First-principles data

Within PET-MAD-S 1.6 (machine-learned potential), orthorhombic Ge₂Pb₃Si in No. 44 is found to have a bulk modulus of 45 GPa.
Within PBEsol, Ba2Ag2IBr5 in Cm is found to have a bulk modulus of 23 GPa.
Within PBEsol, tetragonal Ta₂WMo₃ intermetallic in No. 123 is found to have a bulk modulus of 264 GPa.
monoclinic O₂Pt₃S₂Te₂ in No. 8 was studied in PBEsol, where its bulk modulus equals 77 GPa.